r2SCAN ΔSCF on r2SCAN+rVV10 geometries predicts that a surface Ga atom (bonded to 3 N, and to O of the adsorbate; 0.1 Å above the adsorbate-free surface's top heavy atom) beside reacted H2O (split into OH (on Ga) and H (on N)) on GaN(10$\bar{1}$0) (clean surface) (coverage 1.01 × 10¹⁴ cm⁻²) (remark: its lab check passed, but had no case like this; other products may be lower) has a gallium 2p3/2 core-electron binding energy shift (ΔCEBE) from the same level in the substrate of 0.15 eV, an initial-state Ga 2p3/2 chemical shift referenced to the substrate signal of -0.31 eV and a final-state contribution to the Ga 2p3/2 core-level shift relative to the substrate peak of 0.46 eV.
r2SCAN ΔSCF on r2SCAN+rVV10 geometries gives a Ga atom (in C2H6GaO; bonded to O and C, and to 2 O of the surface) of the adsorbed product of the step O-GaMe2* + N2O → O-GaMe(OMe)* + N2 (earlier: GaMe3 binds at O-H and loses Me as CH4) on hydroxylated β-Ga2O3(010), with 5.8 terminal OH and 5.8 bridging OH per nm² (coverage 0.73 per nm²) (remark: not checked against measurements; the product may have lower forms) a Ga 2p3/2 core-level shift with respect to Ga bound to 3 C in gaseous Ga(CH3)3 of -0.11 eV, a ΔBE_initial(Ga 2p3/2) vs. Ga bonded to 3 C in gas-phase GaMe3 of 0.68 eV and a final-state relaxation contribution to the Ga 2p3/2 XPS shift relative to Ga bonded to 3 C in the gas-phase GaMe3 molecule of -0.79 eV.